Calculated properties

Within DFT (r2SCAN), rhombohedral Ba₂PrSbO₆ in R3̄, rhombohedral is found to have a valence-band hole effective mass within the ab plane of 3.9 m0 and a m*h,∥c of 3.9 m0.

Rb2Ge2S5 in C2/c was studied in r2SCAN+rVV10, where its effective mass of holes at 8° to the a-axis equals 2.4 m0, its hole effective mass along the b axis equals 3.0 m0 and its effective hole mass along a direction tilted 8° from the normal to the a–b plane equals 9.0 m0.

Within DFT (r2SCAN), SrB5O7F3 in Cmc21 is found to have a m*h,∥c of 1.7 m0, a mh* along a of 9.9 m0 and a hole effective mass along the b axis of 22 m0.

Within r2SCAN+rVV10, orthorhombic ordered CsSb₀.₅As₀.₅ in Imm2, orthorhombic is found to have a m*h,∥c of 1.6 m0, a mh* along a of 2.0 m0 and a hole effective mass along the b axis of 3.2 m0.

Within r2SCAN+rVV10, monoclinic RbKMoS₄ in P2₁/m, monoclinic is found to have a hole effective mass along the b axis of 0.70 m0, an effective mass of holes at 3° to the a-axis of 1.2 m0 and an effective hole mass along a direction tilted 3° from the normal to the a–b plane of 28 m0.

monoclinic C₆H₄Cl₂O₂ in P2₁/c, monoclinic was studied in r2SCAN+rVV10, where its mh* along a equals 2.8 m0.

Within r2SCAN+rVV10, rhombohedral CeOI₂ in R3m, rhombohedral is found to have a valence-band hole effective mass within the ab plane of 0.60 m0 and a m*h,∥c of 2.6 m0.

Within DFT (r2SCAN), Y2O2S in Immm is found to have a hole effective mass along the b axis of 0.75 m0, a mh* along a of 3.7 m0 and a m*h,∥c of 22 m0.

monoclinic KAsH in C2/m, monoclinic was studied in DFT (r2SCAN), where its hole effective mass along the b axis equals 0.27 m0, its hole effective mass at 20° from [101̄] equals 0.90 m0 and its hole effective mass at 27° from [101] equals 0.95 m0.

Within DFT (r2SCAN), trigonal BaPaMoO₆ in P3̄1c, trigonal is found to have a valence-band hole effective mass within the ab plane of 29 m0 and a m*h,∥c of 14 m0.

Rb2LiRhBr6 in P-3m1 was studied in r2SCAN+rVV10, where its valence-band hole effective mass within the ab plane equals 4.4 m0 and its m*h,∥c equals 2.5 m0.

Within r2SCAN+rVV10, orthorhombic Fr₂Ag₂ZrSe₄ in C222, orthorhombic is found to have a mh* along a of 0.63 m0, a m*h,∥c of 0.70 m0 and a hole effective mass along the b axis of 12 m0.

IrH7F12 in C2/m was studied in r2SCAN+rVV10, where its mh* along a equals 44 m0.

Within r2SCAN+U, BiMn2ScO6 in R3 is found to have a valence-band hole effective mass within the ab plane of 0.83 m0 and a m*h,∥c of 1.0 m0.

trigonal HgNpVI₆ in P312, trigonal was studied in r2SCAN+U+rVV10, where its valence-band hole effective mass within the ab plane equals 1.1 m0 and its m*h,∥c equals 0.43 m0.

Within r2SCAN+rVV10, hexagonal HfS₂ in P6₃/mmc, hexagonal is found to have a valence-band hole effective mass within the ab plane of 1.2 m0 and a m*h,∥c of 0.39 m0.

triclinic C₁₈H₂₄N₂O₄ in P1̄, triclinic was studied in r2SCAN+rVV10, where its hole effective mass at 4° from [110] equals 8.5 m0 and its hole effective mass at 18° from [011̄] equals 13 m0.

Within DFT (r2SCAN), monoclinic SrBiO₂(NO₃) in Cm, monoclinic is found to have a hole effective mass at 3° from the c axis of 1.9 m0, a hole effective mass along the b axis of 2.4 m0 and an effective hole mass along a direction tilted 3° from the normal to the b–c plane of 3.0 m0.

rhombohedral LuBiSe₃ in R3m, rhombohedral was studied in r2SCAN+rVV10, where its valence-band hole effective mass within the ab plane equals 1.0 m0 and its m*h,∥c equals 0.45 m0.

Within r2SCAN+rVV10, PbCeAg2Cl8 in P2/m is found to have a mh* along [101] of 0.54 m0, a hole effective mass along the b axis of 12 m0 and a hole effective mass at 3° from [101̄] of 26 m0.

monoclinic Nd(HF)(BF₄)₂F in P2₁/m, monoclinic was studied in DFT (r2SCAN), where its hole effective mass along the b axis equals 1.9 m0.

Within r2SCAN+rVV10, Fr2VS2 in Ibam is found to have a m*h,∥c of 2.9 m0, a mh* along a of 16 m0 and a hole effective mass along the b axis of 24 m0.

monoclinic UMoO₅ in C2/c, monoclinic was studied in r2SCAN+U, where its m*h,∥c equals 0.27 m0, its mh* (⊥ bc plane) equals 4.3 m0 and its hole effective mass along the b axis equals 5.5 m0.

tetragonal La₂Hf₂O₅Se₂ in I4/mmm, tetragonal was studied in DFT (r2SCAN), where its valence-band hole effective mass within the ab plane equals 0.47 m0.

TlMgFeCl5 in C2/c was studied in r2SCAN+U+rVV10, where its mh* along [101] equals 5.1 m0 and its hole effective mass at 5° from [101̄] equals 17 m0.

monoclinic CuCdCl₄ in C2/c, monoclinic was studied in r2SCAN+rVV10, where its hole effective mass along the b axis equals 1.8 m0, its m*h,∥c equals 8.7 m0 and its mh* (⊥ bc plane) equals 30 m0.

orthorhombic LiDyZrS₄ in Imma, orthorhombic was studied in DFT (r2SCAN), where its mh* along a equals 0.42 m0, its m*h,∥c equals 1.2 m0 and its hole effective mass along the b axis equals 2.0 m0.

Within DFT (r2SCAN), SrSmCuS3 in Pnma is found to have a hole effective mass along the b axis of 0.66 m0, a mh* along a of 1.8 m0 and a m*h,∥c of 3.3 m0.

Within DFT (r2SCAN), orthorhombic InTaO₄ in Cmmm, orthorhombic is found to have a mh* along a of 1.9 m0, a m*h,∥c of 2.0 m0 and a hole effective mass along the b axis of 2.3 m0.

orthorhombic Ba₃P₃O₁₀Br in P2₁2₁2₁, orthorhombic was studied in DFT (r2SCAN), where its m*h,∥c equals 9.8 m0, its mh* along a equals 28 m0 and its hole effective mass along the b axis equals 47 m0.

Within r2SCAN+rVV10, NaLiNpSe3 in P21/m is found to have a hole effective mass along the b axis of 2.3 m0, a hole effective mass at 10° from [101] of 7.6 m0 and an effective mass of holes at 25° to the a-axis of 25 m0.

tetragonal LiAgCu₂Cl₄ in I4̄2m, tetragonal was studied in DFT (r2SCAN), where its valence-band hole effective mass within the ab plane equals 2.7 m0 and its m*h,∥c equals 6.1 m0.